DFT results

Crystal, Symmetry, Case, Method, Remark, Result
rhombohedral ordered CdSe0.25Te0.75, "R3m, no. 160", +1% biaxial strain in the (10-10) plane, GGA-PBEsol, doubtful: the gap is so narrow that the bands may be inverted, hole mass (harmonic mean over directions) 0.093 m_e
rhombohedral ordered BiSbS1.5Te1.5, "R3m, no. 160", "+3% biaxial strain in the (001) plane, other dimensions held", PBE+D3(BJ), -, "hole mass (harmonic mean over directions) 0.347 m_e; energy relative to the unstrained cell 16.48 meV/atom; mean in-plane stress, positive in tension 2.966 GPa"
rhombohedral ordered MgS0.5Se0.5, "R-3m, no. 166", -, mBJ, -, hole mass (harmonic mean over directions) 0.512 m_e
ScNbO4, P-4m2, -, revPBE, -, hole mass (harmonic mean over directions) 1.335 m_e
tetragonal BaSr2Zr3O9, "P4/mmm, no. 123", -, r²SCAN+rVV10, doubtful, hole mass (harmonic mean over directions) 1.303 m_e
Mg4Ta2Se9, P-3c1, -, r²SCAN, -, hole mass (harmonic mean over directions) 0.458 m_e
triclinic Hf2ZrSi3N8, "P1, no. 1", -, GGA-PBE, -, hole mass (harmonic mean over directions) 1.551 m_e
orthorhombic TiGeO4, "Pmn21, no. 31", -, GGA-PBE, -, hole mass (harmonic mean over directions) 1.764 m_e
brownmillerite Sr2In2O5, -, +1.6% uniaxial strain along [100], GGA-PBEsol, doubtful, hole mass (harmonic mean over directions) 0.732 m_e
trigonal ordered Al0.5Ga0.5P, "P3m1, no. 156", -, GGA-PBE, -, hole mass (harmonic mean over directions) 0.315 m_e
tetragonal ScTaO4, "I-4m2, no. 119", +1.5% uniaxial strain along [100], r²SCAN, -, "hole mass (harmonic mean over directions) 1.877 m_e; energy relative to the unstrained cell 2.818 meV/atom; uniaxial stress, positive in tension 4.719 GPa"
tetragonal Hf2TiSiO8, "I-4m2, no. 119", +1.2% shear strain between [110] and [001], GGA-PBEsol, -, hole mass (harmonic mean over directions) 5.362 m_e; energy relative to the unstrained cell 0.305 meV/atom; shear stress 0.705 GPa
tetragonal KLiSnN2, "P-4m2, no. 115", -, GGA-PBE, -, hole mass (harmonic mean over directions) 1.940 m_e
orthorhombic ordered Li4Si0.5Ge0.5O4, "Amm2, no. 38", -, GGA-PBEsol, doubtful, hole mass (harmonic mean over directions) 2.853 m_e
orthorhombic Sr2SI2, "Ibam, no. 72", -, DFT-LDA, doubtful: it relaxed to a cell whose proportions differ from the given one's by over 8%, hole mass (harmonic mean over directions) 1.204 m_e
orthorhombic SiSe2, -, +0.5% biaxial strain in the (100) plane, r²SCAN+rVV10, -, hole mass (harmonic mean over directions) 1.286 m_e